DFT results

Calculations on a two-dimensional (2D) nanosheet of Sn3SSe5 (R3, #146) (1-layer-thick film) with PBE+D3(BJ) yield an electron effective mass m* of 0.33 m₀. With PBE+D3(BJ), we obtain for MgZn4O5 (Cm) an electron effective mass m* of 0.19 m₀. Calculations on a sheet of InGaS2 with DFT (PBEsol) yield an electron effective mass m* of 0.21 m₀. Calculations on a two-dimensional (2D) nanosheet of ordered GaTe0.5S0.5 (R3m, #160) (2 ML) with rev-vdW-DF2 (remark: doubtful: the gap is so narrow that the bands may be inverted) yield an electron effective mass m* of 0.17 m₀. Calculations on K2BiNbO6 (Fm-3m, #225) with r2SCAN meta-GGA yield an electron effective mass m* of 0.25 m₀. Calculations on a two-dimensional (2D) nanosheet of WS2 (P63/mmc, #194) (2 ML) with PBE+D3(BJ) yield an electron effective mass m* of 0.60 m₀. With PBE+D3(BJ), we obtain for ordered Bi2Se1.5S1.5 (P2/m, #10) an electron effective mass m* of 0.15 m₀. Calculations on Al3PAs2 (P3m1, #156) with DFT (PBE) yield an electron effective mass m* of 0.33 m₀. Calculations on K3SbSe4 (R3c) with r2SCAN meta-GGA yield an electron effective mass m* of 0.74 m₀. Calculations on a two-dimensional (2D) nanosheet of BiSbTe3 (R3m, #160) (1-layer-thick film) with PBE+rVV10L yield an electron effective mass m* of 0.09 m₀. Calculations on ZrGe2Si3N8 (Pm, #6) with r2SCAN meta-GGA yield an electron effective mass m* of 0.55 m₀. With r2SCAN+D3(BJ), we obtain for tetragonal Na3PS4 (P-421c) an electron effective mass m* of 0.64 m₀. With DFT (PBEsol), we obtain for stishovite (SiO2) (P42/mnm, #136) an electron effective mass m* of 0.43 m₀. In experiments on SiO2 (amorphous), the electron mass is 0.5 m_e (film, tunnelling effective mass, thermally grown thin oxide, Fowler-Nordheim tunnelling). Calculations on ordered In0.5Al0.5GaO3 (R3, #146) with DFT (PBE) yield an electron effective mass m* of 0.23 m₀. Calculations on ordered Hf0.5Zr0.5O2 (P-4m2, #115) with DFT (PBEsol) yield an electron effective mass m* of 0.81 m₀. With DFT-LDA, we obtain for ScInSiGeO7 (P1, #1) an electron effective mass m* of 0.43 m₀.